First-principles data

- Cs2NaGdHF5 in P3m1, No. 156: r2SCAN modulus of rigidity 19 GPa, E-modulus 47 GPa
- ordered In0.5Ga0.125Al0.375P in P1, No. 1: r2SCAN+rVV10 modulus of rigidity 42 GPa, E-modulus 106 GPa
- BaGe4O9 in P-6c2: r2SCAN modulus of rigidity 53 GPa, E-modulus 139 GPa
- Cs2BiS2 in Pc, No. 7: r2SCAN+rVV10 modulus of rigidity 6 GPa, E-modulus 17 GPa
- TlAl3(BO3)4 in R32: r2SCAN+rVV10 modulus of rigidity 108 GPa, E-modulus 275 GPa
- NaY3C2 in P63/mmc, No. 194: r2SCAN modulus of rigidity 16 GPa, E-modulus 42 GPa
- CsCuZrSe3 in Cmcm: r2SCAN+rVV10 modulus of rigidity 26 GPa, E-modulus 65 GPa
- SrLa2GeTe2 in P-3m1, No. 164: r2SCAN+rVV10 modulus of rigidity 31 GPa, E-modulus 77 GPa
- TbThPd in P42/mcm: r2SCAN modulus of rigidity 19 GPa, E-modulus 52 GPa
- BaSe3S4 in P3, No. 143: PBEsol modulus of rigidity 7 GPa, E-modulus 19 GPa
- Al2BiSb in P-4m2, No. 115: r2SCAN modulus of rigidity 29 GPa, E-modulus 73 GPa
- Cs2Cd6S7 in P-421m, No. 113: r2SCAN+rVV10 modulus of rigidity 14 GPa, E-modulus 37 GPa
- CaSb2O4 in P42/mbc, No. 135: r2SCAN modulus of rigidity 14 GPa, E-modulus 38 GPa
- Ac3BiO in Pm-3m: r2SCAN+rVV10 modulus of rigidity 10 GPa, E-modulus 30 GPa
- Ni5Fe4S4 in I4/m: r2SCAN modulus of rigidity 47 GPa, E-modulus 121 GPa
- Sc3CoSi2 in Pnma, No. 62: r2SCAN modulus of rigidity 51 GPa, E-modulus 128 GPa